When the (11-20) surface of CH3O3PPb (R-3) (ending in H over half a plane of H and C, from the bulk band edges) is calculated with r²SCAN+rVV10, the CBM depth below vacuum is 1.75 eV. We ran DFT-HSE06 on a (101̄0) slab of IrBaSbO₆ (P312, No. 149) (outermost layer Sb, subsurface 2 O, from the bulk band edges) and found that its CBM depth below vacuum is 4.46 eV. We ran DFT-r2SCAN on a (2 0 1) slab of monoclinic Cu₂SiS₃ (outermost layer Cu (out of CuS), subsurface S (out of SiS), Cu, CuS and SiS, from the bulk band edges) and found that its CBM depth below vacuum is 3.98 eV. When the (100) surface of MgCdTe2 (P-4m2) (ending in CdTe over MgTe, from the bulk band edges) is calculated with DFT-HSE06, the CBM depth below vacuum is 3.80 eV.